Simulation summary

We ran r2SCAN+rVV10 on a 3-atom Cu cluster on bare NiSi(010), in the setting Pnma, whose b is the shortest axis (minimum-energy geometry found, adsorbate–surface reaction allowed) (remark: may include a change of the surface itself; it reacts with the surface, and a lower structure may well be missing; the thin slab distorts; the surface is metastable, as it has a lower form) and found that its min. d(Cu–Cu), intracluster is 2.79 Å and its net atomic charge summed over the cluster, Bader method is -0.01 e.